SnGe5Si2 (Pm), neutral Ge-on-Sn antisite, 32-atom cell by r²SCAN -> mean outward relaxation of the nearest neighbours around the defect -0.138 angstrom, largest atomic shift in the host crystal 0.140 angstrom
Bi2SbTe4 (Imma, No. 74) by r²SCAN -> calculated density 7.031 g/cc, average nearest-neighbor distance 3.127 angstrom, avg. distance from Bi to its 6 NNs 3.152 angstrom, avg. distance from Sb to its 6 NNs 3.142 angstrom